First-principles data

crystal  symmetry  system  theory  remark  result
KNaZn3O4  Cm  +1.5% biaxial strain in the (001) plane  PBEsol  -  average volume per atom 13.6 Å3/atom
ScPt5As  P4/mmm  -  PBEsol  -  wavenumber of the lowest-lying optical phonon at the Brillouin zone centre (negative if imaginary) 84.07 1/cm
MnWP2  P63/mmc  -  r2SCAN  doubtful  θD^el 497.5 K
Nb3GaC2  P6_3/mmc  -  OFR2  -  density of electronic states g(E) within roughly 0.4 eV on either side of the Fermi level 0.313 states/eV per atom